With HSE06+SOC, we obtain for hole carriers in strontium zirconium oxide Sr₆ZrO₈ (Fm3̄m, cubic) a maximum power factor divided by relaxation time at room temperature of 36 ×10¹⁰ W/(m K² s), a maximum power factor divided by relaxation time at 600 K of 46 ×10¹⁰ W/(m K² s) and a maximum power factor divided by relaxation time at 900 K of 49 ×10¹⁰ W/(m K² s).